Crystal; Case; Method; Remark; Isotropic average Tr(A)/3 of the ⁶⁹Ga hyperfine tensor [MHz]; Smallest-magnitude principal component of the ⁶⁹Ga HFC tensor [MHz]; Principal ⁶⁹Ga HFCC (middle in magnitude) [MHz]; Largest-magnitude ⁶⁹Ga A-tensor principal component [MHz]
amorphous Ga-Zn-O with Ga:Zn = 5:1; "Ga atom (neighbours O at 1.84, 1.85, 1.88 and 1.90 Å; nearest metal Ga at 3.08 Å; 4.25 Å from the defect) at an O vacancy holding one H (charge 0; as H on metal; the missing O was bonded to 2 Ga and 2 Zn; nearest metals Zn at 1.8 Å, Ga at 1.9 Å, Ga at 2.0 Å, Zn at 2.2 Å and Ga at 3.3 Å)"; HSE06 on r2SCAN geometries; "not checked against measurements; a learned potential made the glass; it may ionize in a larger cell; this method's Ga and In couplings were 30 to 70% too small in two measured radicals; the isotropic part lacks core polarization; this form is never the stable one in HSE06"; 99.0; 96.0; 97.0; 103
amorphous In-Ga-O with In:Ga = 1:2; "Ga atom (neighbours O at 1.79, 1.81, 1.85 and 1.86 Å; nearest metal Ga at 3.16 Å; 2.74 Å from the defect) at an O vacancy holding one H (charge 0; as H on metal; the missing O was bonded to 3 Ga; nearest metals Ga at 1.6 Å, Ga at 2.2 Å, Ga at 2.6 Å, Ga at 2.8 Å and Ga at 3.1 Å)"; HSE06 on r2SCAN geometries; "not checked against measurements; a learned potential made the glass; this method's Ga and In couplings were 30 to 70% too small in two measured radicals; the isotropic part lacks core polarization; this form is never the stable one in HSE06"; -22.6; -22.2; -22.4; -23.3
amorphous 3:1:1 indium-gallium-zinc oxide; "Ga atom (neighbours O at 1.84, 1.85 and 1.92 Å; nearest metal In at 2.98 Å; 1.63 Å from the defect) with the most spin in its sphere at an O vacancy with one H 2.9 Å away (charge 0; as H on metal; the missing O was bonded to 2 In, 1 Ga and 1 Zn; the metals nearest to the vacant site are Ga at 1.6 Å, In at 2.2 Å, In at 2.3 Å, Zn at 2.4 Å and Ga at 3.2 Å)"; LAK on r2SCAN geometries; "not checked against measurements; a learned potential made the glass; the structure isn't a minimum in HSE06; it may ionize in a larger cell; the isotropic part lacks core polarization; this form is never the stable one in HSE06"; 2648; 2569; 2572; 2802
amorphous 2:3:1 indium-gallium-zinc oxide; "Ga atom (neighbours O at 1.78, 1.85, 1.89 and 1.89 Å; nearest metal In at 3.09 Å; 2.41 Å from the defect) at an O vacancy (charge +1; the missing O was bonded to 1 In and 2 Ga; nearest metals In at 1.4 Å, Ga at 2.0 Å, Ga at 2.4 Å, In at 3.3 Å and Zn at 3.5 Å)"; LAK on r2SCAN geometries; "not checked against measurements; a learned potential made the glass; the isotropic part lacks core polarization; this form is never the stable one in HSE06"; -15.7; -15.0; -15.2; -17.0
amorphous Ga2O3; "Ga atom (neighbours O at 1.88, 1.95 and 1.98 Å; nearest metal Ga at 3.16 Å; 1.7 Å from the defect) with the most spin in its sphere at an O vacancy holding one H (charge 0; as H on metal; the missing O was bonded to 3 Ga; nearest metals Ga at 1.7 Å, Ga at 2.5 Å, Ga at 2.7 Å, Ga at 3.2 Å and Ga at 3.7 Å)"; LAK on r2SCAN geometries; "not checked against measurements; a learned potential made the glass; the isotropic part lacks core polarization; this form is never the stable one in HSE06"; 4979; 4899; 4899; 5138